| Formula | System | Method | Remark | Result |
|---|---|---|---|---|
| V on Ta's site in amorphous Ru50Ta50 | mean over sites | DFT (r2SCAN) | a learned potential made the glass | Bader charge of V 0.91 e; Bader volume of V 11.1 Å³; magnetic moment of V 0.6 μB; distance from V to its nearest atom 2.54 Å |
| V adatom on a free-standing graphene sheet with a C monovacancy edged by 3 N dopants, one on each rim site | relaxed adsorption geometry | r2SCAN+rVV10 | - | Bader charge of V 1.29 e; shortest V-N distance 1.91 Å |
| interstitially incorporated V in amorphous SiO2 | in charge state +1, mean value across supercells | DFT (r2SCAN) | a learned potential made the glass | Bader charge of V (at the start of migration) 0.95 e; net spin moment (at the start of migration) 4 μB; distance from V to its nearest atom (at the start of migration) 2.19 Å; strain energy of the glass (at the start of migration) 0.63 eV |